First-principles data

* HgRbTeTl (F-43m): HSE06+BSE median energy of optical excitations 2.677 eV
* zinc-blende BeS (F-43m): QSGW theoretical Eg (direct) 7.857 eV